Computed values

formula	space group	case	lab value	theory	remark	result
hexagonal TiTaSi2	No. 187	+1.2% uniaxial strain along [001]	-	PBEsol	-	mean atomic volume 15.2 Å^3/atom
beta-HgS	F-43m	-	C11 = 81.3 GPa (cubic), C12 = 62.2 GPa (cubic), C44 = 26.4 GPa (β, 300 K)	PBE	-	G_VRH 15.46 GPa; aggregate Young's modulus Y (VRH) 42.12 GPa; elastic constant C11 61.43 GPa; elastic constant C12 45.43 GPa; elastic constant C44 23.99 GPa; Hill-averaged Poisson ratio 0.362
Na2AlInSi4O12	C2	+2.4% biaxial strain in the (001) plane	-	PBE	-	direction-averaged hole mass mh (harmonic mean) 3.455 m₀; E_strained − E_unstrained 6.223 meV/atom; average in-plane stress (tensile positive) 3.578 GPa
trigonal AlAsNP	No. 156	-	-	rev-vdW-DF2	doubtful	direction-averaged hole mass mh (harmonic mean) 0.261 m₀